Simulation summary

VBaO$_2$H in P4/mmm, #123, neutral Ba vacancy ($\mathrm{Vac_{Ba}}$), supercell size: 30 atoms, reference: pure elements / rMS-RPBEl (remark: doubtful: it includes the strain energy of another functional's geometry) / E$_f$ 3.9 eV